First-principles data

lanthanum potassium oxide LaKO₂ [P6₃/mmc], pressure: 1.5 GPa by HSE06@PBE -> theoretical minimum direct energy gap 2.803 eV
Zn₃PbSe₂Te₂ [Cm], -1.2% equibiaxial strain in (010) by PBE+D3 -> elastic strain energy 1.163 meV atom⁻¹, mean in-plane stress (negative in compression) -0.555 GPa
Mo3Se4, sheet by PW91 -> density of states N(E) averaged over approximately EF ± 0.2 eV 0.575 states/eV per atom
barium tin hafnium oxide BaSnHf₂O₆ [Amm2], +1.5% [100] uniaxial strain by PBE -> d_max from Ba to its first coordination shell 3.086 angstrom, avg. transverse strain εT -0.331 %
Ru2FeBi [Fm-3m] by PBE (remark: doubtful) -> mean nearest-neighbour distance 2.753 angstrom, lattice parameter a 6.358 angstrom, mean bond length between the Bi site and its 8 nearest neighbours 2.753 angstrom
HfSiC2 [P63mc], at 2.5 GPa by PBEsol -> theoretical minimum direct energy gap 1.014 eV
Fe₂PtCo intermetallic [Cmmm] by SevenNet-0 (machine-learned potential) (remark: without LO-TO splitting) -> highest Γ-point phonon frequency 216 cm⁻¹
TiWRuAg intermetallic [P4mm] by PET-OMat-S (machine-learned potential) -> formation energy per atom 0.03 eV atom⁻¹
tungsten molybdenum sulfide WMo₃S₈ [P6̄m2], +2% equibiaxial strain in (0001) by PBE+D3(BJ) -> perpendicular strain ε⊥ along the (0001) normal -0.660 %
strontium hafnium zirconium oxide Sr₂HfZrO₆ [P4/mmm] by PBE -> theoretical minimum direct energy gap 3.781 eV
CaCu5-type Ni₅La, pressure: 4 GPa by WC (remark: doubtful: the smearing may have much effect on the result) -> spin polarization near EF -3.13 %, max. atomic spin moment ms 0.096 μ_B
TaSiC₂ [P3m1] by PET-OMAD-S (machine-learned potential) -> elastic stiffness coefficient c44 52.17 GPa, ν_VRH 0.315, polycrystalline longitudinal sound velocity 6.421 km/s, aggregate shear-wave velocity VS 3.335 km/s, Debye temperature from elastic constants 483.0 K
ZrSSe [P3m1], +2.4% [112̄0] uniaxial strain by GFN1-xTB (tight binding) (remark: doubtful: it relaxed to a cell whose proportions differ from the given one's by over 8%) -> theoretical minimum direct energy gap 0.230 eV
Mn2FeGe [Ama2], -3% uniaxial strain along [001] by PBE -> lattice parameter a 4.182 angstrom, b 9.044 angstrom, unit cell dimension c 4.979 angstrom, ρ 8.407 g/cc, mean nearest-neighbour distance 2.443 angstrom, shortest Mn nearest-neighbour distance 2.397 angstrom
zirconium silicide ZrSi₂ [Fddd], +1.5% equibiaxial strain in (001) by PBEsol -> d_max from Zr to its first coordination shell 3.007 angstrom, perpendicular strain ε⊥ along the (001) normal -0.514 %
magnesium sulfide MgS [P6₃mc] by PBEsol -> static k value 6.7; vs observed: MgS (rock salt, Fm-3m): static permittivity = 11